compound	symmetry	case	method	remark	result
WRu₂Si	P4/mmm	-	r²SCAN	-	resistivity times mean free path, ρλ (in the basal plane) 6.820 10⁻¹⁶ Ω m²; resistivity times mean free path, ρλ (along c) 19.20 10⁻¹⁶ Ω m²
ytterbium oxide chloride	R3̄m	at a pressure of 4 GPa	r2SCAN+D3(BJ)	-	calculated band gap 0.00 eV
HfZr2TiO8	P-42m	+0.5% biaxial strain in the (100) plane	evGW@r2SCAN	-	calculated band gap 6.17 eV
HgZn₅S₃Te₃	P3m1	-	PET-OMAD-S (machine-learned potential)	without LO-TO splitting	top optical phonon 316 cm⁻¹